First-principles data

Task: estimate the PW91 result for In4P2AsSb in #115 (-1.5% biaxial strain parallel to (001)).
Answer: E(ε) − E(0) 3.516 meV atom⁻¹ and ⟨σ_∥⟩ (tension positive) -1.149 GPa

Task: estimate the WC result for an atomically thin sheet of moly disulfide (isotropic in-plane strain of -1.2%).
Answer: E(ε) − E(0) 4.965 meV atom⁻¹ and mean in-plane stress (σ_xx + σ_yy)/2 (negative in compression) -2.171 N/m

Q: What does GFN1-xTB (tight binding) give for InGa2N3 in P3m1 (+2% biaxial strain in the (0001) plane)?
A: The E(ε) − E(0) is 5.995 meV atom⁻¹ and the ⟨σ_∥⟩ (tension positive) is 3.274 GPa.

Q: What does LDA give for Al7Ni in #139 (+3.6% biaxial strain parallel to (001)) (remark: doubtful)?
A: The E(ε) − E(0) is 27.07 meV atom⁻¹.

Q: What does PBE give for GaCuI4 in #82 (+2.25% biaxial strain parallel to (001))?
A: The E(ε) − E(0) is 0.941 meV atom⁻¹ and the ⟨σ_∥⟩ (tension positive) is 0.110 GPa.

Task: estimate the Buckingham (force field) result for titanium(IV) oxide in #154 (+1.6% biaxial strain parallel to (0001)).
Answer: E(ε) − E(0) 1.257 meV atom⁻¹ and ⟨σ_∥⟩ (tension positive) 0.587 GPa

Q: What does PBE give for an atomically thin sheet of MoWO6 (isotropic in-plane strain of -3%) (remark: doubtful)?
A: The E(ε) − E(0) is 26.63 meV atom⁻¹.

Q: What does MACE-MPA-0 (machine-learned potential) give for Sn3SiO8 in Cmmm (+3% biaxial strain in the (100) plane)?
A: The E(ε) − E(0) is 26.69 meV atom⁻¹ and the ⟨σ_∥⟩ (tension positive) is 11.98 GPa.

Task: estimate the SevenNet-l3i5 (machine-learned potential) result for Sc5InN6 in Cmmm (+2% biaxial strain in the (100) plane, other dimensions held).
Answer: E(ε) − E(0) 12.65 meV atom⁻¹ and ⟨σ_∥⟩ (tension positive) 8.088 GPa

Task: estimate the PBE result for SnGe in #119 (uniaxially strained by +1.2% along [110]) (remark: doubtful).
Answer: E(ε) − E(0) 1.035 meV atom⁻¹

Task: estimate the PBEsol result for Mo5Ge3 in #140 (+1.6% biaxial strain parallel to (001)) (remark: doubtful: it includes the strain energy of another functional's geometry).
Answer: E(ε) − E(0) 22.85 meV atom⁻¹

Q: What does PBE give for MgGeN2 in R-3m (+1.6% uniaxial strain along [0001])?
A: The E(ε) − E(0) is 2.999 meV atom⁻¹ and the uniaxial stress σ (positive in tension) is 6.375 GPa.

Q: What does PET-OMat-S (machine-learned potential) give for cubic tungstia (+2.4% biaxial strain parallel to (001))?
A: The E(ε) − E(0) is 29.98 meV atom⁻¹ and the ⟨σ_∥⟩ (tension positive) is 12.97 GPa.

Task: estimate the MACE-MPA-0 (machine-learned potential) result for C15 Ni2La in #227 (+1.5% biaxial strain parallel to (111)).
Answer: E(ε) − E(0) 3.165 meV atom⁻¹ and ⟨σ_∥⟩ (tension positive) 1.981 GPa

Task: estimate the PBEsol result for In2Ga2AsSb3 in #6 (-1% biaxial strain parallel to (100)).
Answer: E(ε) − E(0) 2.345 meV atom⁻¹ and ⟨σ_∥⟩ (tension positive) -1.062 GPa

Q: What does SevenNet-l3i5 (machine-learned potential) give for Li6AsO5Cl in #216 (+1.5% biaxial strain parallel to (001))?
A: The E(ε) − E(0) is 1.499 meV atom⁻¹ and the ⟨σ_∥⟩ (tension positive) is 1.329 GPa.